Compound, Space group, Case, Method, Remark, Result
Ga₂Se₂S₃, "Cm, monoclinic", -, HLE17, doubtful, electron band mass 0.52 m_e
MgLa₃O, "Pm3̄m, cubic", "neutral antisite Mg on the La sublattice (Mg_La), relative to the pure elements, supercell of 40 atoms", r2SCAN meta-GGA, doubtful, formation energy E_f 0.96 eV
Sr₂PbGe₂, "Cmmm, orthorhombic", -, HSE06 hybrid DFT, doubtful: it includes the strain energy of another functional's geometry, ΔEf -0.55 eV/atom
La5CSe4, I4, "Te substituting for Se, 1 in 12", r²SCAN+SOC, doubtful: it includes the strain energy of another functional's geometry, substitution energy E_sub 1.15 eV
BaMnRuP2, I-4m2, -, WC, -, electronic DOS in a window of about ±0.2 eV centered on the Fermi energy 0.639 states/eV per atom; electron spin polarization in an energy window around EF -51.82 %; largest atomic spin magnetic moment 1.793 μ_B
TiNbW2N4, Amm2, "neutral W vacancy (site 1 of 2), 24-atom cell, from the pure elements", HSE06 hybrid DFT, doubtful: it includes the strain energy of another functional's geometry, formation energy E_f 1.67 eV
ferropseudobrookite (FeTi₂O₅), -, "neutral vacancy on the O sublattice (V_O) (next to 2 Fe and 2 Ti), 48-atom host supercell", DFT (PBEsol), -, theoretical max. energy gap near EF 0.498 eV; theoretical HOMO-LUMO gap 0.000 eV
Ba₄Si₃GeN₈, "P4̄, tetragonal", -, HSE06 hybrid DFT, -, median photon energy of the optical transitions 8.577 eV
MoAl, "P4/nmm, tetragonal", "(100) facet, thickness t = 4.8 Å", vdW-DF-cx, -, electronic DOS in a window of about ±0.2 eV centered on the Fermi energy 0.851 states/eV per atom
CaSn2S5, Pmmn, "neutral Ca vacancy, 32-atom cell, from the pure elements", PBEsol+D3(BJ), doubtful: it includes the strain energy of another functional's geometry, formation energy E_f 6.96 eV
HfPt₃S₂Se₆, "Cm, monoclinic", "neutral antisite Se on the S sublattice (Se_S) (next to 1 Hf and 2 Pt), 24-atom host supercell", PBE0, -, theoretical max. energy gap near EF 1.205 eV; theoretical HOMO-LUMO gap 1.205 eV
ScPdAuAg, "I4̄m2, tetragonal", "(100) facet, thickness t = 8.0 Å", DFT-LDA, -, electronic DOS in a window of about ±0.2 eV centered on the Fermi energy 0.788 states/eV per atom
Ti2Cu3Ga, P2/m, -, vdW-DF-C09, -, electronic DOS in a window of about ±0.4 eV centered on the Fermi energy 0.987 states/eV per atom; electron spin polarization in an energy window around EF 5.43 %; largest atomic spin magnetic moment 0.604 μ_B
Ta₂PtAl₃, "R3̄m, rhombohedral", "neutral vacancy on the Pt sublattice (V_Pt), relative to the pure elements, supercell of 24 atoms", SevenNet-l3i5 (machine-learned potential), -, formation energy E_f 2.14 eV
FeIr₂Ni₈, "C2/m, monoclinic", -, DFT (PBEsol), doubtful, magnetic moment per atom 0.65 μ_B/atom
RhNiCuZn, "F4̄3m, cubic", -, DFT (PBEsol), -, electronic DOS in a window of about ±0.2 eV centered on the Fermi energy 1.383 states/eV per atom; Fermi velocity averaged over the Fermi surface 2.070 10⁵ m/s; Voigt–Reuss–Hill shear modulus 45.54 GPa; modulus of elasticity (Hill average) 126.8 GPa; C11 205.5 GPa; C12 191.0 GPa